Calculated properties

Within r2SCAN+D3(BJ)-ATM, Pd substituting for Ga (site 1 of 2) in CaGa4O7 (C2/c) (6.25% Pd) is found to have a net spin magnetic moment per cell of 1 Bohr magnetons and a largest local magnetic moment (spin contribution) of 0.514 Bohr magnetons.

Within BEEF-vdW, substitutional lead on the aluminum site ($\mathrm{Pb_{Al}}$) (site 3 of 7) in Al$_{7}$As$_{2}$Sb$_{5}$ (R3m, #160) (substituted fraction x = 1/21) (remark: doubtful) is found to have a net spin magnetic moment per cell of 0.334 Bohr magnetons and a largest local magnetic moment (spin contribution) of 0.038 Bohr magnetons.

Within HSE06 hybrid DFT, substitutional beryllium on the silicon site ($\mathrm{Be_{Si}}$) in Mg$_{2}$SiO$_{4}$ (P-3m1, #164) (substituted fraction x = 1/6) is found to have a net spin magnetic moment per cell of 2 Bohr magnetons.

Within N12, substitutional cobalt on the iron site ($\mathrm{Co_{Fe}}$) in LiFeAl$_{2}$O$_{6}$ (C2/m, #12) (substituted fraction x = 1/5) (remark: not the ground state) is found to have a net spin magnetic moment per cell of 14 Bohr magnetons and a largest local magnetic moment (spin contribution) of 2.220 Bohr magnetons.

A neutral indium monovacancy ($\mathrm{V_{In}}$) (site 4 of 4) in In$_{4}$Se$_{3}$S (P3m1, #156) (32-atom supercell) was studied in DFT-LDA (remark: doubtful), where its net spin magnetic moment per cell equals 0.496 Bohr magnetons and its largest local magnetic moment (spin contribution) equals 0.084 Bohr magnetons.

Within r2SCAN meta-GGA, substitutional tantalum on the manganese site ($\mathrm{Ta_{Mn}}$) (site 1 of 2) in ZnMnSiO$_{5}$ (P-1, #2) (substituted fraction x = 1/4) (remark: not the ground state) is found to have a net spin magnetic moment per cell of 10 Bohr magnetons and a largest local magnetic moment (spin contribution) of 3.075 Bohr magnetons.

A neutral Cs vacancy in CsRbCa2Bi2 (P4mm) (24-atom cell) was studied in HSE06 hybrid DFT (remark: doubtful), where its net spin magnetic moment per cell equals 1 Bohr magnetons.

Within LAK, substitutional nitrogen on the oxygen site ($\mathrm{N_{O}}$) (4-fold site) in NaC$_{2}$O$_{2}$ (P2$_{1}$/c, #14) (doped with 6.25% nitrogen) is found to have a net spin magnetic moment per cell of 1 Bohr magnetons and a largest local magnetic moment (spin contribution) of 0.449 Bohr magnetons.

Within DFT (PBEsol), substitutional hydrogen on the oxygen site ($\mathrm{H_{O}}$) (6-fold site) in CsNaTiO$_{3}$ (Cmcm, #63) (substituted fraction x = 1/18) is found to have a net spin magnetic moment per cell of 1 Bohr magnetons and a largest local magnetic moment (spin contribution) of 0.438 Bohr magnetons.

Substitutional copper on the cadmium site ($\mathrm{Cu_{Cd}}$) in CdZn$_{3}$O$_{4}$ (Pmn2$_{1}$, #31) (substituted fraction x = 1/4) was studied in DFT (PBEsol), where its net spin magnetic moment per cell equals 1.016 Bohr magnetons and its largest local magnetic moment (spin contribution) equals 0.552 Bohr magnetons.

As substituting for Si in BaSi2 (P4332) (1 in 16) was studied in r2SCAN meta-GGA (remark: doubtful: the moment doesn't fit the electron count, so bands are partly filled on this k-mesh), where its net spin magnetic moment per cell equals 0.778 Bohr magnetons and its largest local magnetic moment (spin contribution) equals 0.060 Bohr magnetons.

Within DFT (PBEsol), substitutional nickel on the cobalt site ($\mathrm{Ni_{Co}}$) in Cr$_{2}$CoGaO$_{6}$ (R3, #146) (doped with 14.3% nickel) is found to have a net spin magnetic moment per cell of 43 Bohr magnetons and a largest local magnetic moment (spin contribution) of 2.453 Bohr magnetons.